Formula; Symmetry; Method; Result
rhombohedral Zn7Mg2Sr3; R-3m, no. 166; r²SCAN; "n(Zn 3d) per atom summed over filled states 10; barycentre of the filled part of the Zn 3d band referenced to the Fermi energy -7.28 eV"
tetragonal In2Sc5Si; I4/mcm, no. 140; r²SCAN; "n(Si 3p) per atom summed over filled states 3.2; barycentre of the filled part of the Si 3p band referenced to the Fermi energy -2.78 eV"